Relaxed structures from a DFT study of these cases:
- a layer of atomic O on the Si/Ti-terminated Ti5Si3(0001) surface; 4.2 O atoms/nm²
- subsurface interstitial O under the Si/Ti-terminated Ti5Si3(0001) surface
- inward diffusion of O at the Si/Ti-terminated Ti5Si3(0001) surface
- outward diffusion of O at the Si/Ti-terminated Ti5Si3(0001) surface
- the transition state for diffusion of O into the Si/Ti-terminated Ti5Si3(0001) surface

They can include metastable forms, forms that only their symmetry keeps from distorting, and reference structures, such as a clean host or a free molecule. Many lattices were held, and may come from another functional. Learned potentials proposed many of the starting structures, and made any amorphous part.

A slab (2 O, 18 Si and 28 Ti atoms), relaxed in rev-vdW-DF2 with the first 16 atoms held:
48
Lattice="7.4436 0 0 -3.7218 6.4463 0 0 0 26.3" pbc="T T F"
Si 2.915 0 5.5
Ti 5.585 0 5.5
Ti 0.929 1.609 5.5
Si -1.458 2.524 5.5
Si 2.264 3.922 5.5
Ti -2.793 4.837 5.5
Ti 3.722 2.149 6.776
Ti 0 4.298 6.776
Ti 1.858 0 8.052
Si 4.529 0 8.052
Ti -0.929 1.609 8.052
Si 1.458 2.524 8.052
Si -2.264 3.922 8.052
Ti 2.793 4.837 8.052
Ti 3.722 2.149 9.328
Ti 0 4.298 9.328
Si 2.92 0 10.599
Ti 5.595 0.001 10.615
Ti 0.921 1.6 10.605
Si -1.461 2.533 10.608
Si 2.26 3.916 10.599
Ti 4.644 4.847 10.599
Ti 3.718 2.147 11.874
Ti 0.005 4.302 11.875
Ti 1.846 0.003 13.139
Si -2.26 3.925 13.133
Ti 2.796 4.848 13.14
Ti 6.512 1.608 13.164
Si 1.454 2.532 13.152
Si 0.799 6.443 13.175
Ti 3.733 2.168 14.415
Ti -0.008 4.284 14.454
Ti 4.629 4.846 15.641
Ti 5.58 0.004 15.712
Ti 0.909 1.601 15.654
Si -0.801 6.445 15.691
Si -1.465 2.57 15.818
Si 2.23 3.897 15.752
Ti 3.677 2.106 17.01
Ti 0.018 4.397 17.208
Si 5.184 3.728 18.013
Ti 2.96 5.012 18.106
Ti -0.783 1.501 18.195
Si 1.549 2.669 18.151
Ti -1.894 6.439 18.184
Si 4.619 0.167 18.27
O -0.331 5.598 18.925
O 0.142 0.004 19.045

A slab (2 O, 18 Si and 28 Ti atoms), relaxed in rev-vdW-DF2 with the first 16 atoms held:
48
Lattice="7.4436 0 0 -3.7218 6.4463 0 0 0 26.3" pbc="T T F"
Si 2.915 0 5.5
Ti 5.585 0 5.5
Ti 0.929 1.609 5.5
Si -1.458 2.524 5.5
Si 2.264 3.922 5.5
Ti -2.793 4.837 5.5
Ti 3.722 2.149 6.776
Ti 0 4.298 6.776
Ti 1.858 0 8.052
Si 4.529 0 8.052
Ti -0.929 1.609 8.052
Si 1.458 2.524 8.052
Si -2.264 3.922 8.052
Ti 2.793 4.837 8.052
Ti 3.722 2.149 9.328
Ti 0 4.298 9.328
Si 2.92 0 10.603
Ti 0.922 1.599 10.603
Si 5.982 2.53 10.603
Si 2.261 3.913 10.612
Ti 4.643 4.846 10.61
Ti 1.874 6.445 10.619
Ti 3.727 2.144 11.88
Ti -0.004 4.299 11.878
Ti 6.518 1.599 13.147
Si 1.462 2.521 13.141
Ti -1.876 6.444 13.147
Si 4.522 0.003 13.182
Si 5.175 3.915 13.16
Ti 2.791 4.838 13.171
Ti 0.012 4.278 14.424
Ti 3.713 2.162 14.462
Si 2.92 0.002 15.702
Ti 0.906 1.6 15.652
Ti 4.631 4.845 15.665
Ti 1.858 6.442 15.722
Si 5.951 2.549 15.762
Si 2.257 3.876 15.828
Ti -0.046 4.34 17.022
Ti 3.74 2.05 17.22
Si 1.462 2.718 18.026
Ti -0.763 1.435 18.116
Ti 1.827 0.007 18.195
Si -2.173 3.778 18.166
Ti 2.938 4.946 18.207
Si 0.897 6.28 18.282
O 3.389 0.847 18.937
O -3.581 6.444 19.057

A slab (2 O, 18 Si and 28 Ti atoms), relaxed in rev-vdW-DF2 with the first 16 atoms held:
48
Lattice="7.4436 0 0 -3.7218 6.4463 0 0 0 26.3" pbc="T T F"
Si 2.915 0 5.5
Ti 5.585 0 5.5
Ti 0.929 1.609 5.5
Si -1.458 2.524 5.5
Si 2.264 3.922 5.5
Ti -2.793 4.837 5.5
Ti 3.722 2.149 6.776
Ti 0 4.298 6.776
Ti 1.858 0 8.052
Si 4.529 0 8.052
Ti -0.929 1.609 8.052
Si 1.458 2.524 8.052
Si -2.264 3.922 8.052
Ti 2.793 4.837 8.052
Ti 3.722 2.149 9.328
Ti 0 4.298 9.328
Si 2.925 0.001 10.606
Ti 0.925 1.597 10.593
Si -1.46 2.529 10.591
Si 2.259 3.912 10.616
Ti -2.799 4.847 10.626
Ti 1.877 6.443 10.6
Ti 3.733 2.151 11.879
Ti -0.013 4.295 11.878
Ti 6.518 1.598 13.123
Si 1.464 2.523 13.116
Si 0.803 6.442 13.142
Si 5.185 3.909 13.2
Ti 2.798 4.838 13.18
Ti -1.864 6.439 13.155
Ti 0.026 4.289 14.446
Ti 3.704 2.142 14.462
Ti 0.92 1.534 15.576
Ti 1.899 6.41 15.623
Si 5.981 2.505 15.659
Ti -2.785 4.843 15.739
Si 2.247 3.858 15.812
Si -0.732 6.444 15.771
Ti -0.123 4.248 17.129
Ti 3.845 2.265 17.246
Ti -0.75 1.322 18.046
Si 1.439 2.509 17.971
Ti 1.791 0.039 18.119
Si 0.742 6.418 18.091
Ti 2.821 4.862 18.179
Si -1.98 3.781 18.623
O 3.816 6.271 19.01
O 3.879 3.456 19.079

A slab (2 O, 18 Si and 28 Ti atoms), relaxed in rev-vdW-DF2 with the first 16 atoms held:
48
Lattice="7.4436 0 0 -3.7218 6.4463 0 0 0 26.3" pbc="T T F"
Si 2.915 0 5.5
Ti 5.585 0 5.5
Ti 0.929 1.609 5.5
Si -1.458 2.524 5.5
Si 2.264 3.922 5.5
Ti -2.793 4.837 5.5
Ti 3.722 2.149 6.776
Ti 0 4.298 6.776
Ti 1.858 0 8.052
Si 4.529 0 8.052
Ti -0.929 1.609 8.052
Si 1.458 2.524 8.052
Si -2.264 3.922 8.052
Ti 2.793 4.837 8.052
Ti 3.722 2.149 9.328
Ti 0 4.298 9.328
Si 2.917 0 10.581
Ti 5.593 0 10.628
Ti 0.919 1.6 10.596
Si 5.98 2.532 10.612
Si 2.258 3.914 10.612
Ti 4.641 4.846 10.596
Ti 3.717 2.131 11.876
Ti -0.004 4.315 11.876
Ti 1.839 0 13.102
Si 1.448 2.526 13.125
Si 5.17 3.92 13.125
Si 4.509 0 13.228
Ti 6.505 1.603 13.163
Ti 2.784 4.843 13.163
Ti 3.701 2.198 14.435
Ti -0.021 4.248 14.435
Si 2.909 0 15.594
Ti 0.878 1.601 15.625
Ti 4.6 4.845 15.625
Ti 5.586 0 15.804
Si 5.925 2.553 15.817
Si 2.203 3.894 15.815
Ti 3.635 2.098 17.094
Ti -0.086 4.349 17.094
Ti 1.706 0.001 17.948
Si 1.428 2.656 18.085
Si 5.151 3.789 18.083
Si 4.268 0.001 18.275
Ti 6.469 1.392 18.31
Ti 2.746 5.054 18.308
O -3.477 6.444 19.044
O 5.416 0 19.488

A slab (2 O, 18 Si and 28 Ti atoms), relaxed in rev-vdW-DF2 with the first 16 atoms held:
48
Lattice="7.4436 0 0 -3.7218 6.4463 0 0 0 26.3" pbc="T T F"
Si 2.915 0 5.5
Ti 5.585 0 5.5
Ti 0.929 1.609 5.5
Si -1.458 2.524 5.5
Si 2.264 3.922 5.5
Ti -2.793 4.837 5.5
Ti 3.722 2.149 6.776
Ti 0 4.298 6.776
Ti 1.858 0 8.052
Si 4.529 0 8.052
Ti -0.929 1.609 8.052
Si 1.458 2.524 8.052
Si -2.264 3.922 8.052
Ti 2.793 4.837 8.052
Ti 3.722 2.149 9.328
Ti 0 4.298 9.328
Si 2.922 -0.001 10.603
Ti 5.598 0 10.602
Ti 0.924 1.599 10.606
Si -1.46 2.529 10.603
Si 2.262 3.917 10.602
Ti -2.797 4.847 10.604
Ti 3.722 2.149 11.873
Ti 0.001 4.296 11.873
Ti 6.519 1.599 13.158
Si 1.462 2.528 13.165
Si -2.259 3.915 13.156
Ti 2.799 4.844 13.155
Ti -1.872 6.443 13.16
Si 0.803 6.445 13.156
Ti 3.731 2.143 14.423
Ti -0.003 4.301 14.422
Si 3.011 -0.001 15.698
Ti 5.66 0.009 15.663
Ti 0.899 1.549 15.687
Si -1.499 2.605 15.696
Si 2.229 3.854 15.673
Ti -2.817 4.904 15.666
O 0.007 0.011 16.9
Ti 3.717 2.16 17.121
Ti 0.024 4.296 17.121
Ti 2.832 4.895 18.008
Ti 1.772 0.02 18.104
Ti -0.859 1.538 18.106
Si 4.495 0.017 18.264
Si 1.523 2.626 18.256
Si -2.224 3.895 18.253
O 0.753 1.293 19.24

A slab (2 O, 18 Si and 28 Ti atoms), relaxed in rev-vdW-DF2 with the first 16 atoms held:
48
Lattice="7.4436 0 0 -3.7218 6.4463 0 0 0 26.3" pbc="T T F"
Si 2.915 0 5.5
Ti 5.585 0 5.5
Ti 0.929 1.609 5.5
Si -1.458 2.524 5.5
Si 2.264 3.922 5.5
Ti -2.793 4.837 5.5
Ti 3.722 2.149 6.776
Ti 0 4.298 6.776
Ti 1.858 0 8.052
Si 4.529 0 8.052
Ti -0.929 1.609 8.052
Si 1.458 2.524 8.052
Si -2.264 3.922 8.052
Ti 2.793 4.837 8.052
Ti 3.722 2.149 9.328
Ti 0 4.298 9.328
Si 2.925 0.001 10.614
Ti 5.599 0.004 10.596
Ti 0.925 1.603 10.629
Si -1.461 2.534 10.613
Si 2.263 3.92 10.583
Ti -2.796 4.85 10.596
Ti 3.708 2.161 11.878
Ti 0.017 4.291 11.878
Si 4.532 0.008 13.128
Si -2.259 3.929 13.126
Ti 2.801 4.852 13.105
Ti 1.856 0.01 13.167
Ti -0.92 1.613 13.163
Si 1.466 2.54 13.233
Ti 3.776 2.142 14.438
Ti -0.035 4.339 14.438
Ti 5.617 0.039 15.627
Si 2.266 3.926 15.597
Ti -2.776 4.886 15.626
Si 2.968 0.038 15.817
Ti 0.931 1.61 15.815
Si -1.452 2.591 15.823
Ti 3.714 2.249 17.095
Ti 0.09 4.342 17.098
Ti 2.868 4.968 17.956
Si 4.429 0.093 18.083
Si -2.134 3.874 18.082
Ti 1.697 0.144 18.311
Ti -0.714 1.537 18.315
Si 1.59 2.751 18.29
O 3.607 6.228 19.05
O 1.006 1.757 19.498

A slab (2 O, 18 Si and 28 Ti atoms), relaxed in rev-vdW-DF2 with the first 16 atoms held:
48
Lattice="7.4436 0 0 -3.7218 6.4463 0 0 0 26.3" pbc="T T F"
Si 2.915 0 5.5
Ti 5.585 0 5.5
Ti 0.929 1.609 5.5
Si -1.458 2.524 5.5
Si 2.264 3.922 5.5
Ti -2.793 4.837 5.5
Ti 3.722 2.149 6.776
Ti 0 4.298 6.776
Ti 1.858 0 8.052
Si 4.529 0 8.052
Ti -0.929 1.609 8.052
Si 1.458 2.524 8.052
Si -2.264 3.922 8.052
Ti 2.793 4.837 8.052
Ti 3.722 2.149 9.328
Ti 0 4.298 9.328
Si 2.921 0 10.615
Ti 5.601 0 10.608
Ti 0.922 1.596 10.608
Si -1.461 2.53 10.615
Si 2.261 3.916 10.615
Ti -2.8 4.85 10.608
Ti 3.722 2.149 11.864
Ti 0 4.298 11.864
Si 4.467 0 13.131
Si 1.489 2.578 13.131
Si -2.233 3.868 13.131
Ti 1.788 0 13.165
Ti -0.894 1.549 13.165
Ti 2.828 4.898 13.166
O 0 0 14.412
Ti 3.722 2.149 14.424
Ti 0.001 4.297 14.424
Ti 5.666 0 15.636
Ti 0.889 1.54 15.636
Ti -2.833 4.906 15.636
Si 3.002 0 15.746
Si -1.5 2.599 15.747
Si 2.221 3.847 15.749
Ti 3.723 2.148 17.098
Ti 0 4.298 17.098
Ti 1.712 0 18.119
Si 4.457 0 18.114
Ti -0.856 1.482 18.119
Si 1.494 2.588 18.111
Si -2.228 3.859 18.113
Ti 2.866 4.964 18.12
O 0.001 0.001 19.023

A slab (2 O, 18 Si and 28 Ti atoms), relaxed in rev-vdW-DF2 with the first 16 atoms held:
48
Lattice="7.4436 0 0 -3.7218 6.4463 0 0 0 26.3" pbc="T T F"
Si 2.915 0 5.5
Ti 5.585 0 5.5
Ti 0.929 1.609 5.5
Si -1.458 2.524 5.5
Si 2.264 3.922 5.5
Ti -2.793 4.837 5.5
Ti 3.722 2.149 6.776
Ti 0 4.298 6.776
Ti 1.858 0 8.052
Si 4.529 0 8.052
Ti -0.929 1.609 8.052
Si 1.458 2.524 8.052
Si -2.264 3.922 8.052
Ti 2.793 4.837 8.052
Ti 3.722 2.149 9.328
Ti 0 4.298 9.328
Si 2.922 0 10.604
Ti 5.597 0 10.609
Ti 0.923 1.6 10.609
Si -1.461 2.53 10.604
Si 2.261 3.916 10.604
Ti -2.798 4.847 10.609
Ti 3.722 2.149 11.874
Ti 0 4.298 11.874
Ti 1.846 0 13.155
Si 4.521 0 13.159
Ti -0.923 1.599 13.155
Si 1.461 2.531 13.158
Si -2.261 3.916 13.159
Ti 2.799 4.848 13.155
Ti 3.721 2.149 14.432
Ti 0 4.298 14.432
Si 3.004 0 15.75
Ti 5.637 0 15.653
Ti 0.903 1.564 15.652
Ti -2.819 4.882 15.652
Si -1.502 2.602 15.75
Si 2.219 3.845 15.752
O 0 0 16.766
Ti 3.723 2.149 17.109
Ti -0.001 4.298 17.109
Ti 1.659 0.001 18.135
Ti -0.831 1.438 18.134
Ti 2.892 5.01 18.136
Si 4.387 0 18.196
Si 1.529 2.649 18.192
Si -2.194 3.801 18.196
O 0.001 0.003 19.203
